formula & symmetry & theory & result \\
\hline
CsDyGeI6 & P312 & r2SCAN+rVV10 & stiffness coefficient c11 23.1 GPa; stiffness coefficient c12 11.8 GPa; stiffness coefficient c13 10.1 GPa; stiffness coefficient c33 8.8 GPa; stiffness coefficient c44 5.6 GPa; stiffness coefficient c15 3.2 GPa \\
La6GeSb2 & Amm2 & r2SCAN+rVV10 & stiffness coefficient c44 27.9 GPa; stiffness coefficient c55 32.1 GPa; stiffness coefficient c66 31.9 GPa \\
NaCeSe2 & R-3m & r2SCAN+rVV10 & stiffness coefficient c11 84.4 GPa; stiffness coefficient c12 24.2 GPa; stiffness coefficient c13 22.8 GPa; stiffness coefficient c33 50.7 GPa; stiffness coefficient c44 22.6 GPa; stiffness coefficient c14 4.6 GPa \\
Y5BS4 & I4/m & DFT-r2SCAN & stiffness coefficient c16 20.4 GPa \\
Ba2TiMoO6 & I4/mmm & r2SCAN+U & stiffness coefficient c11 332 GPa; stiffness coefficient c12 95.9 GPa; stiffness coefficient c13 105 GPa; stiffness coefficient c33 307 GPa; stiffness coefficient c44 71.6 GPa; stiffness coefficient c66 111 GPa \\
Ba3Al2SnGe & Imm2 & DFT-r2SCAN & stiffness coefficient c11 82.2 GPa; stiffness coefficient c12 15.1 GPa; stiffness coefficient c13 17.1 GPa; stiffness coefficient c22 62.1 GPa; stiffness coefficient c23 20.8 GPa; stiffness coefficient c33 62.1 GPa \\
K2NaAlAs2 & Ibam & r2SCAN+rVV10 & stiffness coefficient c11 46.2 GPa; stiffness coefficient c12 16.9 GPa; stiffness coefficient c13 10.3 GPa; stiffness coefficient c22 46.2 GPa; stiffness coefficient c23 17.7 GPa; stiffness coefficient c33 62.4 GPa \\
Sr2LaAl9 & R-3m & DFT-r2SCAN & stiffness coefficient c11 116 GPa; stiffness coefficient c12 33.5 GPa; stiffness coefficient c13 34.3 GPa; stiffness coefficient c33 126 GPa; stiffness coefficient c44 40.6 GPa; stiffness coefficient c14 -7.9 GPa \\